First-principles data

Q: What does r2SCAN meta-GGA give for a Zn atom (bonded to 4 O; 3.75 Å from the defect) at an O vacancy holding one H (charge -1; as H on metal; the missing O was bonded to 2 Ga and 1 Zn; nearest metals Zn at 1.6 Å, Ga at 1.8 Å, Ga at 1.9 Å, Zn at 3.2 Å and In at 3.3 Å) in glassy InGaZnO4 (remark: such values missed their lab check; a learned potential made the glass; it may ionize in a larger cell; metals trap two of the electrons, and in HSE06 such forms are almost never as stable as charge +1)?
A: The ⁶⁷Zn NQCC (C_Q) is 34.2 MHz and the quadrupolar asymmetry is 0.72.

Q: What does r2SCAN meta-GGA give for a Zn atom (bonded to 4 O; 3.36 Å from the defect) at an O vacancy holding two H (charge 0; as two H on metals; the missing O was bonded to 1 Ga and 3 Zn; nearest metals Zn at 2.0 Å, Zn at 2.1 Å, Ga at 2.6 Å, Zn at 2.8 Å and Zn at 3.3 Å) in amorphous In-Ga-Zn oxide (In:Ga:Zn = 1:3:6) (remark: such values missed their lab check; a learned potential made the glass)?
A: The ⁶⁷Zn NQCC (C_Q) is -42.5 MHz and the quadrupolar asymmetry is 0.71.

Task: estimate the LAK on r²SCAN geometries result for a Zn atom (neighbours O at 1.89, 1.99, 2.00 and 2.02 Å; nearest metal Zn at 2.61 Å; 3.93 Å from the defect) at interstitial H (charge +1; as a hydroxyl; nearest metals Zn at 2.5 Å, In at 2.6 Å, Zn at 2.6 Å, Zn at 2.6 Å and Zn at 2.6 Å) in amorphous In-Zn-O with In:Zn = 1:3 (remark: such values missed their lab check; a learned potential made the glass).
Answer: ⁶⁷Zn NQCC (C_Q) -17.5 MHz and quadrupolar asymmetry 0.69

Task: estimate the LAK on r²SCAN geometries result for a Zn atom (bonded to 4 O; 2.96 Å from the defect) at interstitial H (charge +1; as a hydroxyl; nearest metals Zn at 2.5 Å, In at 2.5 Å, Ga at 2.6 Å, Zn at 2.7 Å and Zn at 3.0 Å) in amorphous oxide with a metal composition of In:Ga:Zn = 5:1:6 (remark: such values missed their lab check; a learned potential made the glass; includes a lasting rearrangement of the glass).
Answer: ⁶⁷Zn NQCC (C_Q) 21.5 MHz

Task: estimate the HSE06 on r²SCAN geometries result for a Zn atom (bonded to 4 O at 1.90 to 2.05 Å) in amorphous oxide with a metal composition of In:Ga:Zn = 2:2:1 (pristine, quenched model 8) (remark: such values missed their lab check; a learned potential made the glass).
Answer: ⁶⁷Zn NQCC (C_Q) 25.0 MHz

Q: What does HSE06 on r²SCAN geometries give for a Zn atom (bonded to 4 O at 1.95 to 2.01 Å) in amorphous oxide with a metal composition of In:Ga:Zn = 4:2:3 (pristine, quenched model 4) (remark: such values missed their lab check; a learned potential made the glass; the sign means little, as η is near 1)?
A: The ⁶⁷Zn NQCC (C_Q) is -14.8 MHz.

Q: What does r2SCAN meta-GGA give for a Zn atom (bonded to 4 O at 1.87 to 2.04 Å) in amorphous oxide with a metal composition of In:Ga:Zn = 1:1:4 (pristine, quenched model 3) (remark: such values missed their lab check; a learned potential made the glass; the sign means little, as η is near 1)?
A: The ⁶⁷Zn NQCC (C_Q) is -19.8 MHz and the quadrupolar asymmetry is 0.99.

Q: What does r²SCAN with semicore states give for a Zn atom (bonded to 4 O at 1.91 to 2.06 Å) in amorphous oxide with a metal composition of In:Ga:Zn = 1:1:2 (pristine, quenched model 1) (remark: such values missed their lab check; a learned potential made the glass)?
A: The ⁶⁷Zn NQCC (C_Q) is 22.9 MHz.

Task: estimate the HSE06 on r²SCAN geometries result for a Zn atom (bonded to 5 O at 2.00 to 2.12 Å) in amorphous oxide with a metal composition of In:Ga:Zn = 1:3:2 (pristine, quenched model 4) (remark: such values missed their lab check; a learned potential made the glass).
Answer: ⁶⁷Zn NQCC (C_Q) -15.6 MHz

Q: What does r2SCAN meta-GGA give for a Zn atom (bonded to 4 O; 2.77 Å from the defect) at interstitial H (charge +1; as a hydroxyl; nearest metals Zn at 2.4 Å, Zn at 2.6 Å, Zn at 2.6 Å, In at 2.7 Å and Zn at 2.8 Å) in amorphous In-Zn-O with In:Zn = 1:2 (remark: such values missed their lab check; a learned potential made the glass)?
A: The ⁶⁷Zn NQCC (C_Q) is 29.1 MHz and the quadrupolar asymmetry is 0.29.